Simulation summary

| crystal | case | method | remark | result |
|---|---|---|---|---|
| α-cristobalite SiO2(101) surface with 4.9 single silanol groups per nm² | V atom (in C3H7O2V; bonded to 2 O, and to 2 O of the surface) of the adsorbed product of the step O-VO(OiPr)2* + H → O-VO(OiPr)* + iPrOH (earlier: VO(OiPr)3 binds at O-H and loses OiPr as iPrOH), coverage 0.61 per nm² | r2SCAN ΔSCF on r2SCAN+rVV10 geometries | not checked against measurements; the product may have lower forms; about the mean of a spin-split line; less sure for a transition metal in a compound | core-level V 2p3/2 binding-energy shift (relative to V bonded to 4 O in gaseous VO(OiPr)3) -0.85 eV; initial-state part of the V 2p3/2 shift (relative to V bonded to 4 O in gaseous VO(OiPr)3) -0.93 eV; final-state (screening) part of the V 2p3/2 shift (relative to V bonded to 4 O in gaseous VO(OiPr)3) 0.08 eV |
| c-In2O3 | vacant indium site adjacent to indium-site titanium, on the In site with 6 O neighbours at a mean 2.18 Å and the In site with 6 O neighbours at a mean 2.19 Å, net spin 1 μB at charge -1 and 0 μB at charge -2, in a metastable form at charge -1 | DD-r2SCAN | one charge is never the lowest (negative U); the host also self-traps holes; from an extrapolated curve; such barriers missed their lab check, and real ones can be far lower | height of the crossing point above the initial-state minimum in the configuration coordinate diagram, hole capture at q = -2 0.26 eV |
| monoclinic HfO2(001) hydroxylated to 7.6 bridged OH groups/nm² | C atom (in C9H24HfN3; bonded to 3 H and N; one of 3 alike) of the adsorbed product of the step O-H* + Hf(NEtMe)4 → O-Hf(NEtMe)3* + HNEtMe, coverage 0.95 per nm² | r2SCAN ΔSCF on r2SCAN+rVV10 geometries | not checked against measurements; the product may have lower forms | core-level shift of C 1s, referenced to C bonded to 3 H and N in isolated Hf(NEtMe)4, mean of 4 such atoms -0.69 eV; initial-state term of the C 1s BE shift, ref. C bonded to 3 H and N in gaseous Hf(NEtMe)4 (average of 4 such atoms) 0.41 eV; ΔBE_final(C 1s) vs. gas-phase TEMAHf, C with 3 H and N neighbours, mean over 4 such atoms -1.10 eV |
| hydroxylated α-Al2O3(0001) (15.3 bridging OH/nm²) | F atom (bonded to Nb; accepting an H bond from O; one of 5 alike) of intact adsorbed NbF5, coverage 0.73 per nm² | r2SCAN ΔSCF on r2SCAN+rVV10 geometries | not checked against measurements; a bond of the surface opens | F 1s initial-state CLS relative to the F bonded to Nb in the free NbF5 molecule, mean of 5 such atoms -1.76 eV |